formula & space group & system & functional & computed energy band gap [eV] \\
\hline
AgTeF$_{6}$ & Fm$\bar{3}$m & - & HISS & 0.0 \\
SrYRu$_{2}$Ge$_{2}$ & P4mm & with the lattice vectors of SrCaRu$_{2}$Ge$_{2}$ & AM05 & 0.0 \\
CaYPt$_{4}$Zn$_{2}$ & P$\bar{6}$m2 & - & PBEsol & 0.0 \\
NiIn$_{2}$ & Fm$\bar{3}$m & - & r2SCAN & 0.0 \\
TiIrAgGa & F$\bar{4}$3m & with the lattice vectors of TiIrCuGa & LDA & 0.0 \\
ReMo$_{3}$S$_{4}$Se$_{2}$Te$_{2}$ & P3m1 & - & HSE06+D3(BJ) & 0.0 \\
TiTaN & P4/mmm & - & HSE06 & 0.0 \\
BiGaWO6 & P312 & - & RS-DDH & 2.8 \\